DFT results

Crystal	Space group	Case	Theory	Result	observed
cobaltite (cobalt sulfarsenide)	-	Te_As center, 1 in 8	GGA-PBEsol	calculated widest gap near the Fermi level 0.667 eV; calculated gap between filled and empty levels 0.000 eV	undoped CoAsS (cobaltite, Pca21): band gap = 0.6 eV (298 K)
B1 F1 K1 O4 P1	Cc, #9	V_P[0] center, 48-atom cell	HSE	calculated widest gap near the Fermi level 3.520 eV; calculated gap between filled and empty levels 2.481 eV; net spin moment of the cell 1 μB; largest spin moment on one atom 0.645 μB	-
α-PbBiVO5	-	Bi_V[0] center, 32-atom cell	DD-r2SCANH	calculated widest gap near the Fermi level 3.220 eV; calculated gap between filled and empty levels 3.220 eV	-
Al1 B2 N3	Pm, #6	Sb_N center (site 4 of 6), 1 in 36	M08-HX	calculated widest gap near the Fermi level 4.922 eV; calculated gap between filled and empty levels 4.922 eV	-